Calculated properties

NiMo2O7 in Pnna | r2SCAN+U+rVV10 | atomic volume 11.3 Å³ per atom
Ba₄CuO₄ in #166 | DFT (r2SCAN) | atomic volume 23.1 Å³ per atom
Al2GeSiTe6 in P-31m | r2SCAN+rVV10 | atomic volume 27.6 Å³ per atom
Ni₅Pd₃₀B₄ in #87 | DFT (PBEsol) | ΔH_f -0.12 eV atom⁻¹
ZnFeO2 in Amm2 | r2SCAN+U | atomic volume 11.6 Å³ per atom
Ag₅HgIn₂ in #38 | the RPA on the bulk modulus (on r2SCAN's orbitals) | bulk modulus in the random-phase approximation 86 GPa
Sb₄Te₃ in #166 | r2SCAN+rVV10 | shear modulus of elasticity 16 GPa | Young's modulus 42 GPa
TlYbZnCl₇ in #2 | DFT (r2SCAN) (remark: the magnetic order is undecided) | magnetic moment per atom 0.10 μB per atom
CrThS₃(101) in #62 | r2SCAN+rVV10 (remark: may be polar) | surface energy γ 1.15 J/m2
VCo₂Pt in #59 | DFT (r2SCAN) | shear modulus of elasticity 101 GPa | Young's modulus 258 GPa
CsOs₃W₂O₁₄ in #166 | r2SCAN+U | atomic volume 18.0 Å³ per atom
MnZrN₂ in #156 | DFT (r2SCAN) | max. atomic moment 3.60 μ_B | μ_0M_s 0.00 T | ferromagnetic stabilization energy relative to the lowest competing magnetic order -330 meV per magnetic atom